Calculated properties

At the B3LYP-D4/C-PCM level, the fourth intermediate in the aqueous oxidation of the Ge-Si bond of Ge(OH)3-SiH3 (a cluster model of SiGe) by H2O2 with F⁻ (3 further explicit waters, etchant at 1 mol/L, its parts already together, multistep oxidation; at this point: with the bond broken and nothing in its place) shows an interatomic distance r(Ge-Si) for the bond to the departing group of 5.672 Å.
At the HSE06 ΔSCF on r2SCAN+rVV10 geometries level, a Cl atom (in AlCl2; bonded to Al; one of 2 alike) of reacted AlCl3 (split into AlCl2 (on O) and CH3Cl (with CH3 from the slab, with no bond to the surface)) on α-cristobalite SiO2(101) with 4.9 OCH3 per nm² (coverage 0.61 per nm²) (remark: its lab check passed, but had no case like this; other products may be lower) shows a Cl 2p3/2 binding energy (referenced to the vacuum level of the adsorbate-free surface, calibrated to one measured line) of 203.60 eV.
According to r2SCAN+rVV10, a single Ti adatom on W(110) under 1.5% of biaxial compression (remark: this method missed its lab check on metal adatoms) has an Eb of the adatom relative to the free atom (negative = bound) of -5.161 eV.
At the r2SCAN level, an O atom (bonded to 1 In, 1 Ga and 2 Zn; 3.06 Å from the defect) at an O vacancy holding one H (charge -1; as H on metal; the missing O was bonded to 2 In and 2 Zn; nearest metals In at 1.4 Å, In at 2.3 Å, Zn at 2.4 Å, Zn at 3.1 Å and Zn at 3.1 Å) in amorphous multicomponent oxide with In, Ga and Zn cations in a mole ratio of 2:1:3 (remark: not checked against measurements; a learned potential made the glass; it may ionize in a larger cell; metals trap two of the electrons, and in HSE06 such forms are almost never as stable as charge +1; without the cell's charged background, about 0.2 eV higher per unit of positive charge; with the core hole its sign may differ) shows an initial-state O 1s core-level binding energy shift relative to the O average in the defect-free film of 0.95 eV and an initial-state ΔBE(O 1s) vs. the same atom without the defect of 0.17 eV.
According to optB88-vdW//rev-vdW-DF2, the CH2CH–H bond-breaking step C2H4* → CH2CH* + H* on Al-terminated D023-ZrAl3(110) (remark: the same calculation in rev-vdW-DF2 missed its lab check) has an energy barrier for the surface reaction from the adsorbed initial state of 1.30 eV and a transition-state energy relative to the gas-phase reactant of 0.22 eV.
At the HSE06 level, an O vacancy near the interface of orthorhombic HfO2(100) on amorphous SiO2 (5.8 Å into the orthorhombic HfO2 from interface 1, total charge 0, reaction: among the atoms of the O vacancy + H2, a step that breaks Hf-H and forms Hf-H and Hf-H) (remark: one path at one site in one model; the start was held apart, and is no minimum; not checked against measurements) shows an energy difference between final and initial states, E_f − Ei of -0.84 eV.
According to r2SCAN, an ordered alloy with Si on 1 of 8 P sites in InP [F-43m, No. 216] (neutral In8P7Si supercell, space group F-43m, (111)[11-2] shear, all other stress components relaxed) has an E_strain at shear strain γ = 21% of 62.3 meV atom⁻¹, an E_strain at shear strain γ = 24.5% of 83.0 meV atom⁻¹, an E_strain at shear strain γ = 28% of 105.7 meV atom⁻¹, an E_strain at shear strain γ = 31.5% of 129.9 meV atom⁻¹, an E_strain at shear strain γ = 35% of 155.5 meV atom⁻¹ and an E_strain at shear strain γ = 38.5% of 181.8 meV atom⁻¹.
At the RPBE on rescaled r2SCAN geometries level, an extra C atom in amorphous W4N (in one cell, at the highest saddle of the easiest endless path, with nearby atoms W 1.93, W 1.98, W 2.18, W 2.23, W 2.36 Å away, without zero-point energy) (remark: not checked against measurements; for H in metallic glasses such barriers are mostly above the measured ones; a learned potential made the glass) shows an activation energy of permeability per atom relative to diamond of 1.72 eV and a diffusion energy barrier of 2.74 eV.
At the HSE06 (partly with r2SCAN force constants) + T-matrix and Boltzmann transport level, the Ir(Ga) defect in monoclinic Ga2O3 (octahedral Ga site, neutral charge state, defect concentration 1 × 10²⁰ cm⁻³, directionally averaged) (remark: the same calculation in r2SCAN missed its lab check) shows a kL (T = 300 K, boundary scattering length 20 nm) of 5.34 W/mK, a kL (T = 300 K, boundary scattering length 100 nm) of 8.37 W/mK and a kL (T = 300 K, boundary scattering length 1000 nm) of 12.3 W/mK.
According to LDA, planar-constrained hexagonal h-GaN with 33.3% of the cations replaced by Gd (εxx = εyy = -3% referred to the wurtzite phase's (0001) plane, one SQS realization, Ga32Gd16N48) (remark: not checked against measurements) has a cell length a of 3.272 Å and a lattice constant c of 5.892 Å.
According to harmonic transition-state theory on rev-vdW-DF2, the reaction Ru(C2H5)Cp(CO)2* → RuCp(CO)2* + C2H5* on Ru(10-15) precovered with 8.9 CO per nm² (in-plane cell area 1.69 nm²) (remark: this method missed its lab check on clean surfaces' barriers; the barrier may be far too high, as the path may not begin at the reactant's lowest pose; any barrier to entering the layer is left out; may be too fast, as any rise to the separated fragments isn't counted) has a log10 γ (reaction probability per gas-phase collision with the surface, no blocking by the layer, 300 °C) of 0.0.
According to PBEsol + non-self-consistent spin-orbit coupling, a free-standing 1.13 nm thick (111) film of Pt [Fm-3m, No. 225] (slab of 5 atomic layers, ordered Cl adlayer (7.5 atoms/nm²) on the top surface) has a Fermi-level DOS normalized per conductor atom of 1.83 states/(eV atom).